DFT results

optB88-vdW//rev-vdW-DF2 predicts that adsorbed Al(CH3) on the (111) surface of molybdenum (1.2 nm² cell) (remark: not checked against measurements; at best metastable in rev-vdW-DF2) has an adlayer formation energy per adsorbate at 11.6/nm², with bulk Al, gaseous CH4 and gaseous H2 as reference states of -0.48 eV and an adlayer formation energy per adsorbate at 12.5/nm², with bulk Al, gaseous CH4 and gaseous H2 as reference states of -0.34 eV.